First-principles data

Y2Co5B4 [Fmmm] was studied in r2SCAN, where its optical absorption per unit volume of a small spherical particle in water between 400 and 700 nm equals 18 μm²/μm³ and its optical absorption per unit volume of a small spherical particle in water between 700 and 1350 nm equals 4.6 μm²/μm³.

Within r2SCAN, TaPdPt4 [C2/m] is found to have an optical absorption per unit volume of a small spherical particle in water between 400 and 700 nm of 8.7 μm²/μm³ and an optical absorption per unit volume of a small spherical particle in water between 700 and 1350 nm of 3.9 μm²/μm³.

Ti4CuC3 [P6_3/mmc] was studied in r2SCAN, where its optical absorption per unit volume of a small spherical particle in water between 400 and 700 nm equals 14 μm²/μm³ and its optical absorption per unit volume of a small spherical particle in water between 700 and 1350 nm equals 5.4 μm²/μm³.

Within r2SCAN, TiPtGa2 [Cmcm] is found to have an optical absorption per unit volume of a small spherical particle in water between 400 and 700 nm of 12 μm²/μm³ and an optical absorption per unit volume of a small spherical particle in water between 700 and 1350 nm of 4.4 μm²/μm³.

Within r2SCAN, Sr2Pt5B4 [C2/m] is found to have an optical absorption per unit volume of a small spherical particle in water between 400 and 700 nm of 18 μm²/μm³ and an optical absorption per unit volume of a small spherical particle in water between 700 and 1350 nm of 6.8 μm²/μm³.

Zr5Ir2Bi2 [Cmce] was studied in r2SCAN, where its optical absorption per unit volume of a small spherical particle in water between 400 and 700 nm equals 11 μm²/μm³ and its optical absorption per unit volume of a small spherical particle in water between 700 and 1350 nm equals 5.0 μm²/μm³.

TaPdTe5 [Cmcm] was studied in r2SCAN+rVV10, where its optical absorption per unit volume of a small spherical particle in water between 400 and 700 nm equals 18 μm²/μm³ and its optical absorption per unit volume of a small spherical particle in water between 700 and 1350 nm equals 5.6 μm²/μm³.

CoNi [R-3m] was studied in r2SCAN, where its optical absorption per unit volume of a small spherical particle in water between 400 and 700 nm equals 13 μm²/μm³ and its optical absorption per unit volume of a small spherical particle in water between 700 and 1350 nm equals 3.4 μm²/μm³.

Within r2SCAN+rVV10, In3GaBi2 [Pmc21] is found to have an optical absorption per unit volume of a small spherical particle in water between 400 and 700 nm of 8.1 μm²/μm³ and an optical absorption per unit volume of a small spherical particle in water between 700 and 1350 nm of 2.0 μm²/μm³.

Zr2AuC [Cmcm] was studied in r2SCAN, where its optical absorption per unit volume of a small spherical particle in water between 400 and 700 nm equals 15 μm²/μm³ and its optical absorption per unit volume of a small spherical particle in water between 700 and 1350 nm equals 6.6 μm²/μm³.

LiAu2 [Cmcm] was studied in r2SCAN, where its optical absorption per unit volume of a small spherical particle in water between 400 and 700 nm equals 27 μm²/μm³ and its optical absorption per unit volume of a small spherical particle in water between 700 and 1350 nm equals 4.2 μm²/μm³.

Within r2SCAN, Ca2AgAu3Sn4 [P-4m2] is found to have an optical absorption per unit volume of a small spherical particle in water between 400 and 700 nm of 19 μm²/μm³ and an optical absorption per unit volume of a small spherical particle in water between 700 and 1350 nm of 6.8 μm²/μm³.

Within r2SCAN, Cr4InGeC2 [P-6m2] is found to have an optical absorption per unit volume of a small spherical particle in water between 400 and 700 nm of 12 μm²/μm³ and an optical absorption per unit volume of a small spherical particle in water between 700 and 1350 nm of 4.2 μm²/μm³.

Within r2SCAN, SrCoC [P2_1/c] is found to have an optical absorption per unit volume of a small spherical particle in water between 400 and 700 nm of 18 μm²/μm³ and an optical absorption per unit volume of a small spherical particle in water between 700 and 1350 nm of 5.1 μm²/μm³.

BaPd2Si4 [I4/mmm] was studied in r2SCAN, where its optical absorption per unit volume of a small spherical particle in water between 400 and 700 nm equals 26 μm²/μm³ and its optical absorption per unit volume of a small spherical particle in water between 700 and 1350 nm equals 5.1 μm²/μm³.

BaCuGe [P2_13] was studied in r2SCAN, where its optical absorption per unit volume of a small spherical particle in water between 400 and 700 nm equals 16 μm²/μm³ and its optical absorption per unit volume of a small spherical particle in water between 700 and 1350 nm equals 6.8 μm²/μm³.

Within r2SCAN, Ba2Mg5Zn4 [C2/m] is found to have an optical absorption per unit volume of a small spherical particle in water between 400 and 700 nm of 22 μm²/μm³ and an optical absorption per unit volume of a small spherical particle in water between 700 and 1350 nm of 4.8 μm²/μm³.

Y2Sc2Si2N [I4/mmm] was studied in r2SCAN, where its optical absorption per unit volume of a small spherical particle in water between 400 and 700 nm equals 17 μm²/μm³ and its optical absorption per unit volume of a small spherical particle in water between 700 and 1350 nm equals 5.7 μm²/μm³.

Ba2CuAu [Pmc2_1] was studied in r2SCAN, where its optical absorption per unit volume of a small spherical particle in water between 400 and 700 nm equals 32 μm²/μm³ and its optical absorption per unit volume of a small spherical particle in water between 700 and 1350 nm equals 7.3 μm²/μm³.

HfTiSbP [P6_3mc] was studied in r2SCAN, where its optical absorption per unit volume of a small spherical particle in water between 400 and 700 nm equals 12 μm²/μm³ and its optical absorption per unit volume of a small spherical particle in water between 700 and 1350 nm equals 5.8 μm²/μm³.

Within r2SCAN, Mg2BiN [R-3m] is found to have an optical absorption per unit volume of a small spherical particle in water between 400 and 700 nm of 22 μm²/μm³ and an optical absorption per unit volume of a small spherical particle in water between 700 and 1350 nm of 2.2 μm²/μm³.

Within r2SCAN, Li2Mg2IrAuIn2 [P-4m2] is found to have an optical absorption per unit volume of a small spherical particle in water between 400 and 700 nm of 32 μm²/μm³ and an optical absorption per unit volume of a small spherical particle in water between 700 and 1350 nm of 3.0 μm²/μm³.

Within r2SCAN+rVV10, SmYbSe3 [Cmcm] is found to have an optical absorption per unit volume of a small spherical particle in water between 400 and 700 nm of 4.4 μm²/μm³ and an optical absorption per unit volume of a small spherical particle in water between 700 and 1350 nm of 4.5 μm²/μm³.

Within r2SCAN, Ca2Au5Si [I4mm] is found to have an optical absorption per unit volume of a small spherical particle in water between 400 and 700 nm of 26 μm²/μm³ and an optical absorption per unit volume of a small spherical particle in water between 700 and 1350 nm of 4.3 μm²/μm³.

ordered Sr0.5Ca1.5Ga [Pmc2_1] was studied in r2SCAN, where its optical absorption per unit volume of a small spherical particle in water between 400 and 700 nm equals 28 μm²/μm³ and its optical absorption per unit volume of a small spherical particle in water between 700 and 1350 nm equals 6.4 μm²/μm³.

Within r2SCAN, ordered Mg0.2Zn0.8Pt [P4/mmm] is found to have an optical absorption per unit volume of a small spherical particle in water between 400 and 700 nm of 20 μm²/μm³ and an optical absorption per unit volume of a small spherical particle in water between 700 and 1350 nm of 5.8 μm²/μm³.

ZrNbC2 [P4/mmm] was studied in r2SCAN, where its optical absorption per unit volume of a small spherical particle in water between 400 and 700 nm equals 11 μm²/μm³ and its optical absorption per unit volume of a small spherical particle in water between 700 and 1350 nm equals 12 μm²/μm³.

Within r2SCAN, Ti2Pt2Cu2ZnAl [P-4m2] is found to have an optical absorption per unit volume of a small spherical particle in water between 400 and 700 nm of 15 μm²/μm³ and an optical absorption per unit volume of a small spherical particle in water between 700 and 1350 nm of 3.7 μm²/μm³.

Within r2SCAN, ordered Pt3In0.5Ga0.5 [P4/mmm] is found to have an optical absorption per unit volume of a small spherical particle in water between 400 and 700 nm of 10 μm²/μm³ and an optical absorption per unit volume of a small spherical particle in water between 700 and 1350 nm of 3.6 μm²/μm³.

Within r2SCAN+rVV10, Sb3Te2S8 [C2/m] is found to have an optical absorption per unit volume of a small spherical particle in water between 400 and 700 nm of 11 μm²/μm³ and an optical absorption per unit volume of a small spherical particle in water between 700 and 1350 nm of 3.4 μm²/μm³.

Within r2SCAN, YZrPd2 [P4/mmm] is found to have an optical absorption per unit volume of a small spherical particle in water between 400 and 700 nm of 27 μm²/μm³ and an optical absorption per unit volume of a small spherical particle in water between 700 and 1350 nm of 7.4 μm²/μm³.

Nb5Ga2Ge [I4/mcm] was studied in r2SCAN, where its optical absorption per unit volume of a small spherical particle in water between 400 and 700 nm equals 12 μm²/μm³ and its optical absorption per unit volume of a small spherical particle in water between 700 and 1350 nm equals 4.5 μm²/μm³.